Calculated properties

Task: estimate the GAM result for a (110) slab of Cd₂MgTe₃ in No. 36 (13.5 Å thin film) (remark: doubtful: it includes the strain energy of another functional's geometry).
Answer: specific surface energy 0.21 J m⁻²